Computed values

Ag in Fm-3m, substitutional Ca solute on the Ag site at a coherent (111) twin boundary, referenced to the corresponding site in the bulk crystal | PBEsol on rescaled r2SCAN geometries (VASP) (remark: not checked against measurements) | E_seg (hexagonal stacking, 0.0 Å from the fault midplane) -0.019 eV | segregation energy in a cubic-stacked layer 2.4 Å from the fault centre -0.016 eV
Ir in Fm-3m, silver as a solute on the (111) face, with respect to substitutional Ag on a mid-terrace top-layer Ir site, unreconstructed stepped (332) surface with 12.5 Å wide terraces separated by close-packed, {111}-microfaceted B steps, one Ag every 8.1 Å along the step direction | RPBE on rescaled PBEsol geometries (remark: not checked against measurements; a single point with large forces left, so relaxing it would change the energy) | site energy of the solute embedded in the step edge in place of one iridium atom -0.55 eV | site energy of the solute embedded in the lower terrace in place of a top-layer iridium atom at the step foot 0.95 eV | site energy of the solute adsorbed at the step, with a bulk reservoir for the extra iridium atom -0.63 eV | site energy as a terrace adatom (extra Ir atom referenced to the bulk) -0.33 eV
GaAs in F-43m, Mn on Ga's site at the coherent twin boundary on (111), a rotation twin, charge -1, relative to its site in the bulk on the polar fault's lower-energy side | HSE06 on r2SCAN geometries (VASP) (remark: not checked against measurements; uncertain by about 0.005 eV from the potential step across the fault) | site energy E_site in hexagonal (ABA) stacking at a distance of 1.2 Å from the central plane of the fault in the anion-face direction -0.022 eV | segregation energy in a cubic-stacked layer 2.0 Å from the fault centre towards the cation face -0.005 eV